| Crystal | Symmetry | System | Method | Remark | Surface energy [J/m2] |
|---|---|---|---|---|---|
| NiIr | I4$_1$/amd, #141 | (001) surface, film thickness 11.2 Å | SevenNet-0 (machine-learned potential) | - | 2.36 |
| MoZrN$_2$ | Pnma, #62 | (010) surface, film thickness 6.1 Å | hybrid DFT (HSE06) | doubtful: it includes the strain energy of another functional's geometry | 2.42 |
| Cu$_2$BaSi | P6$_3$/mmc, #194 | (10-10) surface, film thickness 3.6 Å | hybrid DFT (HSE06) | doubtful: it includes the strain energy of another functional's geometry | 0.99 |
| CuNi$_2$Ti | Pmmn, #59 | (001) surface, film thickness 13.1 Å | DFT-LDA | doubtful: it includes the strain energy of another functional's geometry | 2.41 |
| Al$_4$CoRh$_5$ | P4/mmm, #123 | (110) surface, film thickness 4.2 Å | PET-OMat-S (machine-learned potential) | - | 1.87 |
| VTi$_3$C$_2$Sb$_2$ | P3m1, #156 | (11-20) surface, film thickness 8.0 Å | DFT (PBEsol) | - | 1.96 |
| W2TiVO8 | Imm2 | (100) surface, 10.1 Å film | DFT (r2SCAN) | doubtful: it includes the strain energy of another functional's geometry | 0.87 |
| MnLiKCl$_6$ | P312, #149 | (11-20) surface, film thickness 6.2 Å | DFT (PBEsol) | - | 0.26 |
| TlO3Cl | R3m | (11-20) surface, 8.9 Å film | DFT (r2SCAN) | - | 0.18 |
| CsIBr$_2$ | R-3m, #166 | (11-20) surface, film thickness 9.6 Å | WC | doubtful: it includes the strain energy of another functional's geometry | 0.06 |
| FeHfGe | P4/nmm, #129 | (001) surface, film thickness 6.2 Å | r2SCAN+rVV10 | - | 1.35 |
| CrW$_4$V$_5$ | P4/mmm, #123 | (110) surface, film thickness 8.5 Å | PET-OMat-S (machine-learned potential) | - | 2.84 |
| ordered Hf$_{0.8}$Zr$_{0.2}$C | I4/m, #87 | (001) surface, film thickness 9.2 Å | DFT (r2SCAN) | - | 1.87 |
| Ti3CoZn2 | P4/mmm | (101) surface, 11.5 Å film | MACE-MPA-0 (machine-learned potential) | - | 1.71 |
| ordered Mg$_{0.2}$Zn$_{0.8}$O | Immm, #71 | (010) surface, film thickness 4.3 Å | hybrid DFT (HSE06) | - | 0.74 |
| CuNpPO | P4/nmm, #129 | (100) surface, film thickness 3.7 Å | hybrid DFT (HSE06) | doubtful: it includes the strain energy of another functional's geometry | 1.14 |